hydroxylated α-cristobalite SiO2(101) (single silanols, 4.9 OH/nm²), band of the O-H stretch of hydrogen-bonded OH bonded to Ge (mixed with the O-H stretch of hydrogen-bonded OH bonded to Si; the lower in wavenumber of 2 such; one mode per cell) at the reacting site before the step Ge-O-H* + Hf(NMe2)4 → Ge-O-Hf(NMe2)3* + HNMe2 (earlier: GeCl4 binds at O-H and loses Cl as HCl, then H2O replaces the grafted group's Cl with OH, releasing HCl (three times)), 1.6 nm² cell by rev-vdW-DF2 (remark: not checked against measurements) → IR intensity per cell with the field normal to the surface 15 km/mol